Computed values

V2MoAl in P4/mmm, #123 | r2SCAN | V-site Vzz -2.95 ×10²¹ V/m² | η of the EFG at V 0.00 | abs(CQ) for V 3.71 MHz | V NQR frequency ν_NQR (highest line) 0.795 MHz | Mo-site Vzz 6.32 ×10²¹ V/m² | η of the EFG at Mo 0.00
CaLaV2O6 in Pm, #6 | r2SCAN+U | calculated band gap Eg 0.44 eV
C20H19N in P-1, #2 | r2SCAN+rVV10 | energy above the convex hull 132 meV per atom | E_coh per atom 5.12 eV/atom | ρ 1.29 g/cc
LuTiO3 in Cc | r2SCAN+U | dE_g/dP -13.9 meV/GPa | calculated slope of Eg versus the natural logarithm of volume 2.31 eV | calculated V(∂Eg^dir/∂V) 1.41 eV | bulk modulus 166 GPa
Cs3Al2F9 in P6_3/mmc, #194 | r2SCAN | splitting of the top two valence bands 0.00 eV
Rb3KLi2Bi2 in P3m1, #156 | r2SCAN+rVV10 | ab-plane effective electron mass 0.12 m₀ | electron effective mass me* along the c direction 0.17 m₀
K3TaSe2S2 in Fmm2, #42 | r2SCAN+rVV10 | formation energy -1.39 eV/atom
CaGeWO6 in P-31c | r2SCAN | abs(CQ) for Ge 2.14 MHz | Ge NQR frequency ν_NQR (highest line) 0.356 MHz | W-site Vzz 11.5 ×10²¹ V/m² | η of the EFG at W 0.00 | O-site Vzz 4.02 ×10²¹ V/m² | η of the EFG at O 0.64
Sc2O2(SeO3) in P21/c | r2SCAN with spin–orbit coupling | VB spin splitting 0.00 meV | α (VB spin splitting) 0.00 eV Å | spin-splitting energy ΔE (CB) 0.00 meV | k-linear conduction-band spin-splitting coefficient 0.00 eV Å
C7H8N2O3S in P-1 | r2SCAN+rVV10 | C 2p electron count per atom (filled states) 2.5 | occupied C 2p band centre relative to the VBM -5.23 eV | H 1s electron count per atom (filled states) 0.7 | occupied H 1s band centre relative to the VBM -5.61 eV | O 2p electron count per atom (filled states) 4.5 | occupied O 2p band centre relative to the VBM -3.67 eV
BiPdScSe3 in P21/m | HSE06 | calculated minimum direct band gap 0.52 eV | calculated SOC-corrected band gap 0.39 eV | calculated direct band gap with SOC 0.39 eV
Hf3NiP2 in Pnma, #62 | r2SCAN | resistivity × MFP, worst axis 38.7 ×10⁻¹⁶ Ω m²
CsLiSrCl4 in P2_1/m, #11 | r2SCAN+rVV10 | electron effective mass 0.46 m₀
BaSrNi2P2 in P-3m1 | r2SCAN | Ba-site Vzz -18.5 ×10²¹ V/m² | η of the EFG at Ba 0.00 | abs(CQ) for Ba 106 MHz | Ba NQR frequency ν_NQR (highest line) 52.9 MHz | Sr-site Vzz -5.11 ×10²¹ V/m² | η of the EFG at Sr 0.00
Y2RuIn in P4/mmm, #123 | r2SCAN | optical absorption per unit volume of a small spherical particle in water between 400 and 700 nm 15 μm²/μm³ | optical absorption per unit volume of a small spherical particle in water between 700 and 1350 nm 5.7 μm²/μm³
Li5Nb6O18 in P1, #1 | r2SCAN | Nb 4d electron count per atom (filled states) 2.5 | occupied Nb 4d band centre relative to the VBM -3.31 eV | O 2p electron count per atom (filled states) 4.9 | occupied O 2p band centre relative to the VBM -1.92 eV
TiIn in Pmma, #51 | r2SCAN | Ti-3d N(EF) per eV per Ti atom 0.75 | In-5s N(EF) per eV per In atom 0.028 | In-5p N(EF) per eV per In atom 0.16
Sr2PbTiO6 in P2_1/c, #14 | r2SCAN | V/N 13.3 Å³/atom
Mn4Co4GeSi3 in Pm, #6 | r2SCAN | average net Bader charge per Mn atom 0.73 e | average net Bader charge per Co atom -0.62 e | average net Bader charge per Ge atom -0.39 e | average net Bader charge per Si atom -0.02 e
C11H9CeN2O7 in P-1, #2 | r2SCAN+rVV10 | formation energy -0.78 eV/atom
Ca2PdZn4Si3 in P-4m2, #115 | r2SCAN | wavelength of the dip in reflectivity 720 nm | reflectance at the dip minimum 36 %
C18H15AlCl3P in P-1, #2 | r2SCAN+rVV10 | energy above the convex hull 146 meV per atom | E_coh per atom 5.06 eV/atom | ρ 1.46 g/cc
LaNi2GaSn in P4/nmm, #129 | r2SCAN | DOS at EF 0.83 per eV per atom
MgMnRhPt in F-43m, #216 | r2SCAN | formation energy -0.66 eV/atom